wurtzite magnesium selenide (-1.2% biaxial strain in the (10-10) plane) was studied in LDA, where its average volume per atom equals 25.6 Å³ per atom.
intermetallic Ti6AgAu in Pm-3 was studied in GGA-PBEsol, where its ΔEf equals -0.23 eV/atom.
intermetallic CoPt2 in Immm was studied in r²SCAN, where its softest optical mode frequency at q = 0 (negative if unstable) equals 103.4 cm-1.
Within LDA, BrIPb in R-3m (at 3 GPa) is found to have an average volume per atom of 32.1 Å³ per atom.
Within r²SCANh, Mg4As2O in I4/mmm is found to have a calculated energy gap of 2.13 eV.
Within GGA-PBEsol, the lithium scandium niobium oxide LiSc2NbO6 in R3 (+4.5% biaxial strain in the (0001) plane, other dimensions held) (remark: without LO-TO splitting) is found to have a maximum zone-center phonon frequency (no LO-TO splitting) of 682 cm-1.
Within BEEF-vdW, In2Al4P3Sb3 in P3m1 (-3% biaxial strain in the (11-20) plane) is found to have an average volume per atom of 26.4 Å³ per atom.
Au2Br5I3Tl2 in P1 (-1.5% biaxial strain in the (001) plane) was studied in r²SCAN+rVV10 (remark: without LO-TO splitting), where its maximum zone-center phonon frequency (no LO-TO splitting) equals 240 cm-1.